Compound  Symmetry  Method  Remark  Result
C13H6Te12  P-1  rVV10  -  ρ_calc 4.365 g/cm3; mean NN distance 1.581 angstrom; a-axis length 7.053 angstrom; unit-cell parameter b 10.28 angstrom; lattice parameter c 18.98 angstrom; average of the 2 shortest interatomic distances from the Te site 2.151 angstrom
PuGe₃  Pm-3m, #221  DFT-LDA  not the ground state  total magnetic moment per atom 0.00 μ_B/atom